DFT results

magnesia (MgO), Zn(Mg) center, charge +1, spin 1/2, about D2h symmetry, nucleus: Mg with 6 O at 2.07 to 2.13 Å, 2.13 Å from the atom with the most spin, mean of 4 alike / DD-PBE0 on HSE06 geometries (remark: the sign means little, as η is near 1) / quadrupole coupling eQVzz/h of ²⁵Mg 1.16 MHz
corundum (aluminum oxide), Y(Al)-Mg(Al) pair, charge +2, spin 3/2, about C1 symmetry, nucleus: Mg with 5 O at 1.89 to 2.41 Å, part of the defect, 2.52 Å from the atom with the most spin / PBEsol on HSE06 geometries / quadrupole coupling eQVzz/h of ²⁵Mg 15.0 MHz / net spin on the atom (in its Voronoi cell) 0.002 electrons